DFT-r2SCAN run on amorphous InGaZnO4 generated with a cooling rate of 3 K/ps, O atom (bonded to 3 Ga; 2.74 Å from the defect) at interstitial H (charge +1; as a hydroxyl; nearest metals Ga at 2.3 Å, In at 2.5 Å, In at 2.8 Å, In at 3.1 Å and Zn at 3.2 Å) (remark: not checked against measurements; a learned potential made the glass; without the cell's charged background, about 0.2 eV higher per unit of positive charge; with the core hole its sign may differ) finished: initial-state O 1s binding-energy shift (relative to its element's mean in the defect-free film) = -0.03 eV, initial-state O 1s binding-energy shift (relative to the same atom without the defect) = 0.15 eV